First-principles data

| compound | symmetry | case | method | result |
|---|---|---|---|---|
| MnAl3 | P42/mnm | (100) surface, 6.2 Å film | PBEsol | magnetization M 0.27 μB/atom |
| HfRhSi | Pnma | neutral Rh vacancy, 24-atom cell | HSE03 | near-Fermi-level density of states (DOS, window half-width ≈ 0.4 eV) 0.516 states/eV per atom |